Task: estimate the the RPA on the spins' coupling (on r2SCAN+U's orbitals) result for VTaO₄ (No. 109) (remark: too small to rank the orders).
Answer: lead of parallel spins by the RPA 4 meV per magnetic atom

Task: estimate the the RPA on the spins' coupling (on r2SCAN+U's orbitals) result for VNiF₆ (No. 148).
Answer: lead of parallel spins by the RPA -7 meV per magnetic atom and coupling across one anion by the RPA -3.6 meV